The (110) surface plane of strontium orthogermanate (Sr2GeO4) (space group P2_1/m, #11) (t_film = 7.9 Å) was studied in AM05 (remark: doubtful: it includes the strain energy of another functional's geometry), where its specific surface energy equals 0.98 J/m2.
A (001) film of Ta2Pt4Ni3 (around 8 Å in thickness, indices relative to the ordered structure's axes) was studied in GGA-PBEsol, where its cell length a equals 3.825 Å, its b-axis length equals 8.664 Å, its average nearest-neighbor distance ⟨dNN⟩ equals 2.571 Å and its geometric thickness (center to center of the outermost atoms) equals 6.435 Å.